Calculated properties

Calculations on Gd1 O2 in Fm-3m, no. 225 with HISS yield a net magnetization of 2.00 μ_B/atom.
Calculations on Fe2 Nb3 W1 in P4/mmm, no. 123 (spins antiparallel between neighbouring (110) planes) with DFT (PBEsol) yield a net magnetization of 0.00 μ_B/atom.
With DFT (PBEsol), we obtain for Cr1 Mn5 Ti6 in Cmmm, no. 65 a net magnetization of 0.11 μ_B/atom.
With DFT (r2SCAN), we obtain for Ca4V3O10 in I4/mmm a net magnetization of 0.18 μ_B/atom.
Calculations on Mn1 Na2 Se4 Si1 in P-4, no. 81 with PBEsol+SOC yield a net magnetization of 0.00 μ_B/atom.
Calculations on Pt2 S6 V1 in P-3m1, no. 164 (P = 8 GPa) with r²SCAN+rVV10 yield a net magnetization of 0.14 μ_B/atom.
With DFT (PBEsol), we obtain for Mn1 Pd1 Pt3 in Imm2, no. 44 (remark: not the ground state) a net magnetization of 0.81 μ_B/atom.
With r²SCAN+rVV10, we obtain for V2Mo2SeTe7 in P3m1 (on the lattice of W2Mo2SeTe7) a net magnetization of 0.16 μ_B/atom.